First-principles data

Calculations on Mg2Cu3As [R-3m, rhombohedral] with HISS yield a density of electronic states g(E) within roughly 0.2 eV on either side of the Fermi level of 0.241 states/eV per atom.

Calculations on CsBa2O6At [R-3] with HISS yield a conduction-band effective mass of 0.69 m0.

Calculations on Y3Zn2Si [P4/mmm, tetragonal] (in the unit cell of Y3Zn2Ga) with DFT-r2SCAN yield a density of electronic states g(E) within roughly 0.2 eV on either side of the Fermi level of 0.545 states/eV per atom.

With DFT-PBEsol, we obtain for Sc3Rh3Ge2Si [P-62m, hexagonal] an average volume per atom of 15.7 Å3/atom.

Calculations on Co2Pt8ZnCd [I4/mmm] (at 10 GPa) with MVS yield a net spin moment of 0.50 μ_B/atom.

Calculations on Sn2As2STe4 [P-3m1, trigonal] with r²SCAN+rVV10 yield a conduction-band effective mass of 0.13 m0.

Calculations on HgCd4STe4 [R3m, rhombohedral] with DFT (LDA) (remark: doubtful: it includes the strain energy of another functional's geometry) yield an E_f of -0.33 eV atom⁻¹.

With vdW-DF3-opt2, we obtain for YZn2Ga2 [I4/mmm, tetragonal] (P = 4.5 GPa) a density of electronic states g(E) within roughly 0.2 eV on either side of the Fermi level of 0.243 states/eV per atom.

Calculations on NaTlSSe [I212121] with PET-OMAD-S (machine-learned potential) yield a max. Γ phonon freq. (computed cell) of 275.8 1/cm.

Calculations on Mg4SSe2Te [R3m] with r²SCAN+SOC yield a calculated electronic band gap of 1.83 eV.

Calculations on Ca2BiBr [R-3m, rhombohedral] with DFT-r2SCAN yield a hole effective mass (harmonic mean over directions) of 0.402 m0.

Calculations on CaCd2C3N6 [C2/m, monoclinic] with DFT (LDA) yield a K0 of 101 GPa.